Computed values

r2SCAN meta-GGA run on Mo₇Nb (R-3m), V_Mo (q = 0) defect (site 3 of 3), 32-atom simulation cell finished: density of electronic states g(E) within roughly 0.4 eV on either side of the Fermi level = 0.589 states/eV per atom
mBEEF run on La₅CaS₈ (I-4) finished: density of electronic states g(E) within roughly 0.4 eV on either side of the Fermi level = 0.588 states/eV per atom
HISS run on Ca₅Si₂Bi (Fmmm) finished: density of electronic states g(E) within roughly 0.4 eV on either side of the Fermi level = 0.234 states/eV per atom
HSE06 hybrid DFT run on Nb₈N (P4₂/mnm), C_N defect, sublattice concentration 1/4 finished: density of electronic states g(E) within roughly 0.4 eV on either side of the Fermi level = 0.718 states/eV per atom
r2SCAN meta-GGA run on Ru3RhPt2 (P3m1), neutral Pt vacancy (next to 9 Pt and 3 Ru), 54-atom cell finished: density of electronic states g(E) within roughly 0.4 eV on either side of the Fermi level = 1.006 states/eV per atom
HSE06 hybrid DFT run on Co₃Ru₃Mo₂ (P-6m2), Cr_Mo defect (site 2 of 2), sublattice concentration 1/6 finished: density of electronic states g(E) within roughly 0.4 eV on either side of the Fermi level = 0.470 states/eV per atom
r2SCAN meta-GGA run on PtY₂Si₃ (P6/mmm), Ni_Pt defect, sublattice concentration 1/4 finished: density of electronic states g(E) within roughly 0.4 eV on either side of the Fermi level = 0.325 states/eV per atom
HSE06 hybrid DFT run on Ag5Cu3 (P4/mmm), Au substituting for Ag (site 2 of 3), 1 in 20 finished: density of electronic states g(E) within roughly 0.4 eV on either side of the Fermi level = 0.244 states/eV per atom
mBEEF run on SnAgMg (I4/mmm) finished: density of electronic states g(E) within roughly 0.4 eV on either side of the Fermi level = 0.355 states/eV per atom
HSE06 hybrid DFT run on Ba2AuGa3Ge4 (P-4m2), neutral Ga vacancy (4-fold site), 30-atom cell finished: density of electronic states g(E) within roughly 0.4 eV on either side of the Fermi level = 0.284 states/eV per atom
DFT-LDA run on Mo₂NbN₃ (P6₃22) finished: density of electronic states g(E) within roughly 0.4 eV on either side of the Fermi level = 0.450 states/eV per atom
BEEF-vdW run on Zn₄Ru (I4/m), Cd_Zn defect, sublattice concentration 1/20 finished: density of electronic states g(E) within roughly 0.4 eV on either side of the Fermi level = 0.390 states/eV per atom
HSEsol run on Ag₂Ni₇ (P-31m), Ni_Ag (q = 0) defect, 27-atom simulation cell finished: density of electronic states g(E) within roughly 0.4 eV on either side of the Fermi level = 0.290 states/eV per atom, spin polarization near the Fermi level = -43.23 %, total magnetic moment per cell = 19.42 μ_B, largest atomic spin magnetic moment = 1.044 μ_B
HISS run on CdRe₃Ge₂ (P6/mmm) finished: density of electronic states g(E) within roughly 0.4 eV on either side of the Fermi level = 0.405 states/eV per atom
DFT (PBEsol) run on Zr3Pd3Zn2Al (Cm), Ga substituting for Zn, 1 in 12 finished: density of electronic states g(E) within roughly 0.4 eV on either side of the Fermi level = 0.661 states/eV per atom
HISS run on SnPd₂Sc₂ (P4/mbm), Pb_Sn defect, sublattice concentration 1/6 finished: density of electronic states g(E) within roughly 0.4 eV on either side of the Fermi level = 0.407 states/eV per atom